monoclinic SiTeSe [P2₁/c]
functional: r²SCAN+rVV10
calculated smallest direct band-gap energy Eg,dir: 1.70 eV

hexagonal Ru₇Ta [P6̄m2]
functional: r²SCAN
shear modulus μ: 162 GPa
Young's modulus E: 415 GPa

cubic IrScTe [F4̄3m]
functional: r²SCAN
crystallographic density Dx: 9.68 g/cc
decomposition energy ΔEd (compound minus competing phases): 76 meV/atom
cohesive energy: 5.49 eV/atom
density of states at the Fermi energy: 0.00 per eV per atom

Ti6Sn2O [I4/mmm], (112) surface
functional: r²SCAN
work function Φ: 3.51 eV